DFT results

bare Pnma-NiSi(010) (shortest cell edge along b), surface Ni atom (bonded to 4 Si, and to O of the adsorbate; 0.1 Å above the adsorbate-free surface's top heavy atom) beside intact adsorbed Si(OEt)4, θ = 0.44 nm⁻² / r²SCAN+rVV10 (remark: the thin slab distorts; the surface is metastable, as it has a lower form) / shortest bond length Ni-Si 2.23 Å / longest bond length Ni-Si 2.35 Å / bond length Ni-O (to the adsorbate) 2.21 Å